Computed values

Sb2S2Te (C2/m) by DFT-LDA (remark: doubtful: it includes the strain energy of another functional's geometry) → E − E(R-3m) 7.89 meV per atom
Al2CO (I-42d) by r²SCAN+rVV10 (remark: doubtful: it includes the strain energy of another functional's geometry) → E − E(R-3m) 28.33 meV per atom